| formula | symmetry | case | method | mean outward shift of the defect site's first shell of neighbours [Å] | largest shift of a host atom [Å] |
|---|---|---|---|---|---|
| Al3AuLa3 | C2/m | neutral missing La atom (v_La) (next to 6 Al, 2 Au and 3 La), 42-atom cell | DFT (PBEsol) | -0.095 | 0.351 |